Compound	Space group	Case	Functional	Remark	Result
orthorhombic Sn2Ga3Ni5	Cmcm, orthorhombic	structure optimized with r2SCAN, axes chosen so that b > c > a	LAK	-	ballistic conductance per unit area across the (111) plane 0.673 ×10¹⁵ S/m²
Sc5Pd4Si6	Immm	r2SCAN structure, axes a < b < c	r²SCAN	-	ballistic conductance per unit area across the (111) plane 0.253 ×10¹⁵ S/m²
hexagonal Zr5Ge3	P6_3/mcm, hexagonal	cell and coordinates from the r²SCAN meta-GGA	HSE	-	ballistic conductance per unit area across the (0001) plane 0.329 ×10¹⁵ S/m²; ballistic conductance per unit area across the (10-10) plane 0.231 ×10¹⁵ S/m²; ballistic conductance per unit area across the (11-20) plane 0.236 ×10¹⁵ S/m²; ballistic conductance per unit area across the (10-11) plane 0.310 ×10¹⁵ S/m²
YRe2	P63/mmc	r2SCAN structure	GGA-PBEsol	-	ballistic conductance per unit area across the (0001) plane 0.603 ×10¹⁵ S/m²; ballistic conductance per unit area across the (10-10) plane 0.504 ×10¹⁵ S/m²; ballistic conductance per unit area across the (11-20) plane 0.520 ×10¹⁵ S/m²; ballistic conductance per unit area across the (10-11) plane 0.569 ×10¹⁵ S/m²
LuOs2Si2	I4/mmm	-	HSE	not checked against measurements	ballistic conductance per unit area across the (001) plane 0.668 ×10¹⁵ S/m²; ballistic conductance per unit area across the (100) plane 0.541 ×10¹⁵ S/m²; ballistic conductance per unit area across the (110) plane 0.502 ×10¹⁵ S/m²; ballistic conductance per unit area across the (101) plane 0.570 ×10¹⁵ S/m²; ballistic conductance per unit area across the (111) plane 0.514 ×10¹⁵ S/m²; orientation-averaged ballistic conductance per unit area 0.583 ×10¹⁵ S/m²
orthorhombic Pd2B	Pnnm, orthorhombic	-	HSE	not checked against measurements	ballistic conductance per unit area across the (111) plane 0.539 ×10¹⁵ S/m²; orientation-averaged ballistic conductance per unit area 0.612 ×10¹⁵ S/m²
Cu3Au-type Ir3Ta	-	cell and coordinates from the r²SCAN meta-GGA	r2SCAN + SOC	-	ballistic conductance per unit area across the (001) plane 0.535 ×10¹⁵ S/m²; ballistic conductance per unit area across the (110) plane 0.507 ×10¹⁵ S/m²; ballistic conductance per unit area across the (111) plane 0.517 ×10¹⁵ S/m²
orthorhombic Pb5Rh4	Fmmm, orthorhombic	r2SCAN-relaxed structure, a < b < c	r2SCAN + SOC	-	ballistic conductance per unit area across the (111) plane 0.213 ×10¹⁵ S/m²
tetragonal Ca5Ge3	I4/mcm, tetragonal	cell and coordinates from the r²SCAN meta-GGA	r²SCAN	the structure isn't fully relaxed; its Fermi surface is small, so slight doping could change this greatly	ballistic conductance per unit area across the (001) plane 0.0456 ×10¹⁵ S/m²; ballistic conductance per unit area across the (100) plane 0.0405 ×10¹⁵ S/m²; ballistic conductance per unit area across the (110) plane 0.0413 ×10¹⁵ S/m²; ballistic conductance per unit area across the (101) plane 0.0420 ×10¹⁵ S/m²; ballistic conductance per unit area across the (111) plane 0.0419 ×10¹⁵ S/m²
Rh2Sb	Pnma	r2SCAN structure, axes b < a < c	r2SCAN + SOC	-	ballistic conductance per unit area across the (111) plane 0.336 ×10¹⁵ S/m²
orthorhombic CuTiSi	Pnma, orthorhombic	r²SCAN meta-GGA geometry, axes labelled c, a, b from longest to shortest	GGA-PBEsol	-	ballistic conductance per unit area across the (001) plane 0.337 ×10¹⁵ S/m²; ballistic conductance per unit area across the (100) plane 0.517 ×10¹⁵ S/m²; ballistic conductance per unit area across the (010) plane 0.345 ×10¹⁵ S/m²; ballistic conductance per unit area across the (110) plane 0.388 ×10¹⁵ S/m²; ballistic conductance per unit area across the (101) plane 0.467 ×10¹⁵ S/m²; ballistic conductance per unit area across the (011) plane 0.348 ×10¹⁵ S/m²
orthorhombic Rh3Li	Imm2, orthorhombic	structure optimized with r2SCAN, axes chosen so that b > c > a	r²SCAN	-	ballistic conductance per unit area across the (111) plane 1.31 ×10¹⁵ S/m²